{"compound": "hexagonal lithium tantalum oxide LiTaO₂", "space_group": "P6₃/mmc", "system": "(112̄0) facet, 7.2 Å film", "method": "hybrid DFT (HSE06)", "calculated lowest direct bandgap [eV]": 0.649}
{"compound": "orthorhombic rubidium thallium fluoride RbTl₂F₇", "space_group": "Cmmm", "system": "(100) facet, 13.8 Å film", "method": "hybrid DFT (HSE06)", "calculated lowest direct bandgap [eV]": 4.118}
{"compound": "monoclinic indium zirconium selenide In₂ZrSe₃", "space_group": "P2₁/m", "method": "r2SCAN+rVV10", "remark": "doubtful: the gap is so narrow that the bands may be crossed or inverted", "calculated lowest direct bandgap [eV]": 0.064}
{"compound": "monoclinic indium gallium aluminum antimonide InGa₄AlSb₆", "space_group": "Cm", "system": "(010) facet, 13.1 Å film", "method": "r2SCAN+D4", "calculated lowest direct bandgap [eV]": 1.377}
{"compound": "hexagonal tin zinc selenide SnZnSe₂", "space_group": "P6₃mc", "system": "isolated sheet, 1 layer", "method": "HISS", "calculated lowest direct bandgap [eV]": 2.388}
{"compound": "monoclinic CuI₂Br", "space_group": "P2₁/m", "method": "DFT (r2SCAN)", "calculated lowest direct bandgap [eV]": 0.902}
{"compound": "trigonal Cd₂ZnS₂Te", "space_group": "P3m1", "method": "hybrid DFT (HSE06)", "calculated lowest direct bandgap [eV]": 0.533}
{"compound": "Cd3Hg2S2Te3", "space_group": "R3m", "system": "(11-20) surface, 8.8 Å film", "method": "r2SCAN+D3(BJ)", "calculated lowest direct bandgap [eV]": 1.401}
{"compound": "BaCdOS", "space_group": "P63mc", "system": "(11-20) surface, 6.3 Å film", "method": "hybrid DFT (HSE06)", "calculated lowest direct bandgap [eV]": 3.104}
{"compound": "trigonal Sr₃SSe₂", "space_group": "P3̄m1", "method": "HISS", "calculated lowest direct bandgap [eV]": 4.122, "harmonic mean of the directional hole effective masses [mₑ]": 0.515}
{"compound": "rhombohedral magnesium lead tin sulfide Mg₂Pb₂SnS₅", "space_group": "R3m", "system": "(112̄0) facet, 3.9 Å film", "method": "DFT (r2SCAN)", "calculated lowest direct bandgap [eV]": 2.685}
{"compound": "trigonal GaSF", "space_group": "P3m1", "method": "HSE06+D3(BJ)", "calculated lowest direct bandgap [eV]": 4.603}
{"compound": "monoclinic ordered GaP₀.₂As₀.₄Sb₀.₄", "space_group": "Cm", "system": "(010) facet, 8.2 Å film", "method": "DFT (r2SCAN)", "calculated lowest direct bandgap [eV]": 1.174}
{"compound": "monoclinic bismuth vanadium oxide BiVO₄", "space_group": "C2", "system": "(100) facet, 9.5 Å film", "method": "DFT (r2SCAN)", "calculated lowest direct bandgap [eV]": 2.805}
{"compound": "tetragonal ordered Cd₀.₈Zn₀.₂Te", "space_group": "I4̄", "system": "(100) facet, 20.2 Å film", "method": "hybrid DFT (HSE06)", "calculated lowest direct bandgap [eV]": 1.583, "experimental value": "Cd0.8Zn0.2Te (alloy, F-43m): optical gap = 1.57 eV (300 K, transmission cut-on energy, optical transmission)"}
{"compound": "hexagonal ordered GaTe₀.₅S₀.₅", "space_group": "P6₃mc", "system": "isolated sheet, 1 layer", "method": "HISS+SOC", "calculated lowest direct bandgap [eV]": 1.728}
{"compound": "trigonal lithium yttrium copper phosphide LiYCu₂P₂", "space_group": "P3̄m1", "system": "(101̄0) facet, 3.4 Å film", "method": "HISS", "remark": "doubtful", "calculated lowest direct bandgap [eV]": 0.741}
{"compound": "orthorhombic SrAg₂GeS₄", "space_group": "I222", "system": "(001) facet, 11.4 Å film", "method": "HISS+SOC", "calculated lowest direct bandgap [eV]": 2.562}
{"compound": "triclinic magnesium tantalum oxide Mg₂Ta₂O₇", "space_group": "P1̄", "system": "(010) facet, 15.4 Å film", "method": "hybrid DFT (HSE06)", "calculated lowest direct bandgap [eV]": 5.698}
{"compound": "hexagonal SrCuBi intermetallic", "space_group": "P6̄m2", "system": "(112̄0) facet, 4.5 Å film", "method": "hybrid DFT (HSE06)", "calculated lowest direct bandgap [eV]": 0.576}
{"compound": "orthorhombic cesium actinium fluoride CsAc₂F₇", "space_group": "Cmmm", "system": "(100) facet, 7.8 Å film", "method": "HISS+SOC", "calculated lowest direct bandgap [eV]": 8.025}
{"compound": "trigonal francium thorium iodide Fr₂ThI₆", "space_group": "P3̄m1", "method": "hybrid DFT (HSE06)", "calculated lowest direct bandgap [eV]": 4.103}
{"compound": "alpha-Mg₂C₃", "system": "(100) facet, 13.2 Å film", "method": "TASK", "calculated lowest direct bandgap [eV]": 2.391}
{"compound": "tetragonal cesium copper gold bromide Cs₂CuAuBr₆", "space_group": "I4/mmm", "system": "(100) facet, 11.3 Å film", "method": "DFT (PBEsol)", "calculated lowest direct bandgap [eV]": 0.537}